{"compound": "P21/c monoclinic phase of Hf0.75Zr0.25O2 with Ga dopants at 12.5% of cation sites and charge-neutralizing O vacancies at 3.12% of sites", "system": "stress-free, one quasi-random Hf21Zr7Ga4O62 cell", "method": "HSE06 on r2SCAN+rVV10 geometries", "remark": "not checked against measurements", "highest filled level relative to the polar Pca21 phase's (aligned at the anions) [eV]": 0.10, "lowest empty level relative to the polar Pca21 phase's (aligned at the anions) [eV]": -0.12}
{"compound": "antipolar orthorhombic ZrO2 (space group Pbca) in which vanadium substitutes for 3.12% of the cations and nitrogen for 1.56% of the anions", "system": "stress-free, one quasi-random Zr31VO63N cell", "method": "HSE06 on r2SCAN+rVV10 geometries", "remark": "not checked against measurements", "highest filled level relative to the polar Pca21 phase's (aligned at the anions) [eV]": -0.07, "lowest empty level relative to the polar Pca21 phase's (aligned at the anions) [eV]": 0.00}